| Compound | Symmetry | Functional | Result |
|---|---|---|---|
| TiMo2GaC2 | P63/mmc | r2SCAN | C11 408 GPa; C12 156 GPa; C13 155 GPa; C33 390 GPa; C44 159 GPa |
| La6Ge3I5 | C2/m | r²SCAN+rVV10 | C44 23.3 GPa; C55 10.9 GPa; C66 17.1 GPa; C15 3.8 GPa; C25 -4.2 GPa; C35 -3.5 GPa |
| C18H20N2NiO4 | P-1 | r²SCAN+rVV10 | C45 0.2 GPa; C46 -1.3 GPa; C56 -0.1 GPa |
| Sc2ZrN3 | Immm | r2SCAN | C11 464 GPa; C12 110 GPa; C13 116 GPa; C22 479 GPa; C23 113 GPa; C33 458 GPa |